Computed values

[evGW0@PBEsol] Cs2TaOBr5 (I4mm): calculated band gap = 4.88 eV